Calculated properties

When RbSiO (I4/mmm, No. 139) is calculated with PBEsol, the reflectance at 589 nm is 48.41 %, the refractive index at 589 nm is 2.027, the extinction coefficient at 589 nm is 2.560, the refractive index at 193 nm is 1.078 and the extinction coefficient at 193 nm is 0.397. When W3ReO12 (I4mm) is calculated with EV93, the reflectance at 589 nm is 18.25 %, the refractive index at 589 nm is 2.483, the refractive index at 193 nm is 1.340 and the extinction coefficient at 193 nm is 0.865. We ran PBEsol on SrP3 (C2/m, No. 12) (at 3 GPa) and found that its reflectance at 589 nm is 40.87 %, its refractive index at 589 nm is 4.196, its extinction coefficient at 589 nm is 1.177, its refractive index at 193 nm is 1.798 and its extinction coefficient at 193 nm is 2.496. When Ca3Ga2O6 (I4/mmm, No. 139) is calculated with evGW0@r2SCAN, the reflectance at 589 nm is 8.801 %, the refractive index at 589 nm is 1.844, the extinction coefficient at 589 nm is 0.000, the refractive index at 193 nm is 2.131 and the extinction coefficient at 193 nm is 0.177.